DFT results

| Compound | System | Functional | Remark | (0/-1) trap energy level above the β-Ga2O3 valence band (ET − EV) [eV] |
|---|---|---|---|---|
| single O vacancy in the near-interface region of an amorphous SiO2/(-201)-oriented β-Ga2O3 structure | 3.0 Å into β-Ga2O3 from interface 2, site bonded to 4 Ga | HISS | one site in one model; the same calculation in HSE06 missed its lab check | 5.06 |